Simulation summary

When Li2NiGe (space group F-43m) is calculated with r²SCAN, the bulk modulus is 83 GPa.
When RhVO4 (space group P21) is calculated with r2SCAN+U, the density is 5.95 g/cm³.
We ran r²SCAN on Pt5Zn3 (space group Cmmm) and found that its volume is 14.5 Å³/atom.
We ran r²SCAN on Ti2CoBeAl2 (space group Cmcm) and found that its formation energy is -0.38 eV/atom.
We ran HSE06 on ScP2O2N3 (space group P21/c) and found that its calculated band gap is 4.50 eV.
When a neutral vacant O site in Ag8Ru8O27 (space group P-4m2) is calculated with r2SCAN+U, the change of the net moment by a vacancy is 2.09 μB.
When In2Ga3O6(AsO4) (space group P-3) is calculated with HSE06, the calculated least direct gap is 2.85 eV and the calculated band gap with spin-orbit coupling is 2.62 eV.
We ran r²SCAN on Sc3TaO7 (space group C2221) and found that its volume is 11.7 Å³/atom.
We ran r²SCAN on Ni2Ir11HgSn12Bi2 (space group R-3m) and found that its formation energy is -0.20 eV/atom.
We ran r²SCAN on Y3Ge2Sb (space group Pmmn) and found that its density is 5.86 g/cm³, its energy above competing phases is 55 meV/atom, its cohesive energy is 4.84 eV/atom and its states at Fermi level is 0.39 per eV per atom.
We ran r²SCAN on the (100) facet of Sr2VO4I (space group Pbcm) and found that its ionization energy is 6.63 eV.
We ran r2SCAN+rVV10 on KNd2Co2Si2 (space group P4/nmm) (remark: 4f moments left out) and found that its net magnetic moment is 0.00 μB/atom.
We ran PBEsol on CaCu4Sn (space group F-43m) and found that its volume is 15.2 Å³/atom.
We ran r²SCAN on the (001) facet of CoPdPt2 (space group P4/mmm) and found that its surface energy is 1.72 J/m2.
We ran r²SCAN on Sc3Hf2N5 (space group I4/mmm) and found that its shear modulus is 187 GPa and its Young's modulus is 447 GPa.
When RbDy2CuS4 (space group Cmcm) is calculated with r2SCAN+rVV10, the formation energy is -1.94 eV/atom.
When HfTa2 (space group C2/m) is calculated with r²SCAN, the volume is 19.3 Å³/atom.
When TlCuZn14S16 (space group I-42m) is calculated with r²SCAN, the electronic permittivity by r2SCAN is 6.19.
When TiNi2Hg3 (space group Fd-3m) is calculated with r²SCAN, the formation energy is -0.07 eV/atom.
We ran r2SCAN+rVV10 on the (100) facet of Rh2IrS4 (space group C2/m) and found that its work function is 5.76 eV.
When Ni4Ga3Si (space group R3) is calculated with RPA on RPBE's orbitals, for r2SCAN's lowest face, the surface energy by the RPA is 1.72 J/m².
We ran r²SCAN on MnFe3N4 (space group P-4m2) and found that its bulk modulus is 163 GPa.
When CuBe3AlO5 (space group P3m1) is calculated with r²SCAN, the electronic permittivity by r2SCAN is 4.20.
We ran r2SCAN+rVV10 on the (001) facet of Ca(HSO4)2 (space group P-1) and found that its surface energy is 0.25 J/m2.
We ran r²SCAN on Ti5AlGeSi8 (space group P-1) and found that its shear modulus is 109 GPa and its Young's modulus is 261 GPa.
We ran r²SCAN on TlAl3Mo3O11 (space group P63mc) and found that its density is 6.53 g/cm³, its energy above competing phases is 19 meV/atom and its cohesive energy is 5.88 eV/atom.
We ran a learned potential, on a structure that the potential relaxed and DFT didn't on LiCd7Zn24HTe31 (space group R3m) and found that its volume by a learned potential, on a structure that it relaxed and DFT didn't is 29.01 Å³ per atom, its formation energy by a learned potential, on a structure that it relaxed and DFT didn't is -0.530 eV per atom and its energy above rivals by a learned potential, on a structure that it relaxed and DFT didn't is 48 meV per atom.
When a neutral vacant W site in Y5TaWO12 (space group C2) is calculated with r²SCAN, the change of the net moment by a vacancy is 0.00 μB.
We ran r²SCAN on Y7Mg22 (space group R3m) and found that its volume is 25.4 Å³/atom.
We ran r2SCAN+rVV10 on Na3ScCl6 (space group P-31c) (nonmagnetic calculation) and found that its calculated least direct gap is 4.50 eV.
We ran r²SCAN on Hf3SnO8 (space group P-1) and found that its net magnetic moment is 0.00 μB/atom.
When the (100) facet of Ta2Os4IrGeB2 (space group P4/mbm) is calculated with r²SCAN, the surface energy is 2.87 J/m2.